Simulation summary

- aqueous reaction H2O + [Si(OH)3(OAl(OH)3)]⁻ → Si(OH)4 + [Al(OH)4]⁻, undissociated molecules at 1 mol/L in pure water, no explicit solvent: r²SCAN-D4/SMD//B3LYP-D4 (remark: checked against only a few measurements) reaction Gibbs energy ΔrG at 25 °C 25.4 kJ mol⁻¹
- the aqueous reaction H2O + Si(OH)2(NHSiH3)2 → SiH3(NH2) + Si(OH)3(NHSiH3), undissociated molecules at 1 mol/L in pure water, no explicit solvent: LC-ωPBE-D3(BJ)/SMD//B3LYP-D4 (remark: checked against only a few measurements) reaction Gibbs energy ΔrG at 25 °C -30.7 kJ mol⁻¹
- the aqueous reaction H2O + Al(OH)2(NHAl(OH)2(H2O))(H2O) → Al(OH)2(NH2)(H2O) + Al(OH)3(H2O), undissociated molecules at 1 mol/L in pure water, no explicit solvent: ωB97M-V/C-PCM//B3LYP-D4 (remark: checked against only a few measurements) reaction Gibbs energy ΔrG at 25 °C -29.7 kJ mol⁻¹
- aqueous reaction H3PO4 + [Si(OH)3(OGa(OH)3)]⁻ → [P(O)(OH)2(OGa(OH)3)]⁻ + Si(OH)4, undissociated molecules at 1 mol/L in pure water, no explicit solvent: ωB97M-V/SMD//B3LYP-D4 (remark: checked against only a few measurements) reaction Gibbs energy ΔrG at 25 °C -35.5 kJ mol⁻¹, electronic energy change of the reaction -40.5 kJ mol⁻¹
- solution-phase reaction H3PO4 + Si(OH)3(NHSiH3) → SiH3(NH2) + Si(OH)3(OP(O)(OH)2) with water as the solvent, undissociated molecules at 1 mol/L in pure water, no explicit solvent: PBE0-D3(BJ)/SMD//B3LYP-D4 (remark: checked against only a few measurements) reaction Gibbs energy ΔrG at 25 °C -28.2 kJ mol⁻¹
- the aqueous reaction HF + SiHF2(GeH3) → SiF3(GeH3) + H2, undissociated molecules at 1 mol/L in pure water, no explicit solvent: PBE0-D3(BJ)/SMD//B3LYP-D4 (remark: checked against only a few measurements; the continuum hydrates HF too weakly) reaction Gibbs energy ΔrG at 25 °C -112.4 kJ mol⁻¹
- formation of HBr and Si(OH)(SiH3)3 from H2O and SiBr(SiH3)3 in aqueous solution, undissociated molecules at 1 mol/L in pure water, no explicit solvent: ωB97M-V/SMD//B3LYP-D4 (remark: checked against only a few measurements) reaction Gibbs energy ΔrG at 25 °C 26.5 kJ mol⁻¹, electronic energy change of the reaction 43.5 kJ mol⁻¹
- aq. reaction forming W(O)2F(OH) plus W(O)2(OH)2 from HF plus W(O)2(OH)(OW(O)2(OH)), undissociated molecules at 1 mol/L in pure water, no explicit solvent: PBE0-D3(BJ)/SMD//B3LYP-D4 (remark: checked against only a few measurements; the continuum hydrates HF too weakly) reaction Gibbs energy ΔrG at 25 °C -7.8 kJ mol⁻¹